single boron atom on the (110) face of molybdenum | RPBE (remark: the same calculation in r2SCAN+rVV10 missed its lab check on barriers) | hopping diffusion barrier in the easiest direction: 0.961 eV
isolated Cu adatom on two pseudomorphic Ru layers grown on Cu(111) | r2SCAN+rVV10 (remark: not checked against measurements; the adatom is partly embedded, or the surface buckles under it; probably depends on the cell's size; the slab's magnetism may be an artefact; the added element's arrangement is assumed) | hopping diffusion barrier in the easiest direction: 0.589 eV
a single Au adatom on one layer of pseudomorphic Au on Ru(0001) | RPBE (remark: not checked against measurements; the added element's arrangement is assumed) | hopping diffusion barrier in the easiest direction: 0.068 eV
isolated Mo adatom on W(110) with 25% Mg in the top layer | PBEsol (remark: not checked against measurements; the added element's arrangement is assumed) | hopping diffusion barrier in the easiest direction: 2.367 eV | barrier for exchange with a surface atom: 2.246 eV
a single Rh adatom on Rh(111) under 3% of biaxial compression | RPBE (remark: not checked against measurements) | hopping diffusion barrier in the easiest direction: 0.144 eV
single Ru adatom on a single pseudomorphic layer of Nb on Ta(110) | RPBE (remark: not checked against measurements; the added element's arrangement is assumed) | hopping diffusion barrier in the easiest direction: 0.500 eV